CsKS (P4/nmm) was studied in DSH, where its calculated direct gap E$_{g}$,dir equals 4.389 eV.

Hf$_{2}$NiSi$_{2}$ (Immm) (in the unit cell of Hf$_{2}$PdSi$_{2}$) was studied in DFT (r2SCAN), where its calculated energy band gap equals 0.0 eV.

Ir6Zn3Al2Ga (Immm) was studied in DFT (r2SCAN), where its mass density equals 15.10 g/cm3, its average nearest-neighbor distance ⟨d$_{NN}$⟩ equals 2.590 angstrom, its lattice parameter along the a axis equals 4.240 angstrom, its lattice parameter b equals 6.006 angstrom, its c lattice constant equals 12.72 angstrom and its average nearest-neighbor distance around Ga (CN = 8) equals 2.598 angstrom.

Within hybrid DFT (HSE06), ScZnIn$_{2}$ (P4/mmm) is found to have a bulk modulus K of 72 GPa.

Sr$_{2}$SI$_{2}$ (P$\bar{3}$m1) was studied in vdW-DF2, where its conduction-band effective mass equals 0.66 mₑ.

Within DFT (PBEsol), ordered SrSe$_{0.5}$S$_{2.5}$ (P1) (remark: doubtful) is found to have a conduction-band effective mass of 0.31 mₑ.

Within hybrid DFT (HSE06), ordered Si$_{0.5}$Ge$_{0.5}$ (P$\bar{3}$m1) (+1.5% biaxial strain parallel to (0001)) is found to have a calculated direct gap E$_{g}$,dir of 0.582 eV, an energy relative to the unstrained structure of 5.822 meV/atom and a mean in-plane stress σ$_{∥}$ (positive = tensile) of 3.064 GPa.

Within DFT (r2SCAN), NaLi2VO4 (I-42m) is found to have a calculated direct gap E$_{g}$,dir of 4.307 eV.

YScAuAg (F$\bar{4}$3m) was studied in PET-OMat-S (machine-learned potential), where its lowest optical phonon frequency at Γ (imaginary shown as negative) equals 49.63 1/cm.

Within hybrid DFT (HSE06), ScNi$_{5}$Al$_{4}$ (P4/mmm) is found to have a V/N of 12 Å³/atom.

Mg2Cd3S5 (R-3m) (on the lattice of Mg2Pb3S5) was studied in hybrid DFT (HSE06), where its calculated energy band gap equals 1.6 eV.

ordered Y$_{2}$Zr$_{0.5}$Ti$_{0.5}$Zn$_{3}$ (C2/m) was studied in DFT (r2SCAN) (remark: without LO-TO splitting), where its highest optical phonon frequency at Γ equals 188 1/cm.

Within DFT (PBEsol), IrIn$_{2}$ (C2/m) (+1.5% biaxial strain parallel to (001)) is found to have an electronic density of states near the Fermi level (within about 0.2 eV) of 0.457 states/eV per atom, an energy relative to the unstrained structure of 3.901 meV/atom and a mean in-plane stress σ$_{∥}$ (positive = tensile) of 1.897 GPa.

Within DFT (PBEsol), Ge5S2Te3 (Cm) is found to have an E$_{f}$ of -0.2 eV atom⁻¹.

Sr$_{2}$SiS$_{4}$ (P2$_{1}$/m) was studied in DFT (r2SCAN) (remark: without LO-TO splitting), where its highest optical phonon frequency at Γ equals 545 1/cm.

Within hybrid DFT (HSE06), ZnGeN$_{2}$ (R$\bar{3}$m) (+2% biaxial strain parallel to (10$\bar{1}$0)) is found to have a calculated direct gap E$_{g}$,dir of 1.962 eV. Experimentally, unstrained ZnGeN2 (Pna21) has a band gap of 3.4 eV (direct).

ZrTiGe (P4/nmm) was studied in PET-OMat-S (machine-learned potential), where its Θ$_{D}$ (elastic) equals 352.0 K.

Be3Cd3SeTe5 (P3m1) was studied in DFT (PBEsol), where its elastic stiffness constant C$_{13}$ equals 30.99 GPa, its elastic stiffness constant C$_{33}$ equals 113.8 GPa, its elastic stiffness constant C$_{44}$ equals 16.16 GPa, its VRH Poisson's ratio equals 0.324, its longitudinal wave speed c$_{L}$ in a polycrystal equals 3.640 km/s and its transverse elastic wave velocity in the polycrystal equals 1.858 km/s.

Cs2AuI (R3m) was studied in WC, where its calculated direct gap E$_{g}$,dir equals 2.897 eV.

Within DFT (r2SCAN), AgCuZnSiSe4 (I-4) (+1% biaxial strain in the (100) plane) is found to have a calculated energy band gap of 0.7 eV.

CaRh$_{3}$Ga$_{2}$ (P6/mmm) was studied in PET-OMAD-S (machine-learned potential) (remark: without LO-TO splitting), where its highest optical phonon frequency at Γ equals 296 1/cm.

CaZn$_{3}$In (I4mm) was studied in DFT (r2SCAN), where its electronic density of states near the Fermi level (within about 0.2 eV) equals 0.402 states/eV per atom.

Cu (+2% uniaxial deformation along [001], cell otherwise fixed) was studied in AM05, where its in-plane ρλ product equals 6.619 10⁻¹⁶ Ω m², its product of resistivity and electron mean free path along the c direction equals 6.581 10⁻¹⁶ Ω m², its energy relative to the unstrained structure equals 2.238 meV/atom and its applied uniaxial stress (σ > 0 for tension) equals 3.732 GPa.

AgIn$_{2}$NiBiSb (C2) (under an applied pressure of 8 GPa) was studied in DFT (r2SCAN), where its lowest optical phonon frequency at Γ (imaginary shown as negative) equals 38.76 1/cm.